First-principles data

YZnGaO4 [C2] by r2SCAN → average volume per atom 12 Å³/atom
Mg2ZrB4O10 [Pc] by r2SCAN → calculated band gap 4.3 eV
FeIn2Se3S [P-1] by r2SCAN+rVV10 → density 5.43 g/cc, decomposition energy (negative if stable) 16 meV/atom, cohesive energy Ec 3.67 eV per atom, electronic density of states at the Fermi level N(EF) 0.04 per eV per atom
ilmenite-type zinc metagermanate by r2SCAN → incompressibility 189 GPa
ZnTi2GeS6 [Pnma] by r2SCAN+rVV10 → formation energy from the elements -1.1 eV per atom
RbAl(SeO4)2(10-12) slab [P-3] by r2SCAN → surface energy γ 0.4 J/m^2
Ag3Fe3Sc2O3F12 [R32] by r2SCAN → formation energy from the elements -2.5 eV per atom
FeScGeSe5 [P-1] by r2SCAN+rVV10 → density 4.50 g/cc, decomposition energy (negative if stable) 48 meV/atom, cohesive energy Ec 4.14 eV per atom